Calculated properties

| Formula | Space group | Case | Functional | Electron affinity [eV] |
|---|---|---|---|---|
| GaP | - | thin (110)-oriented layer, film thickness ~10 Å | DFT (PBEsol) | 4.5 |
| ZnGeN₂ (112̄0) surface | R3m, No. 160 | 8.1 Å thin film | DFT (PBE) | 5.1 |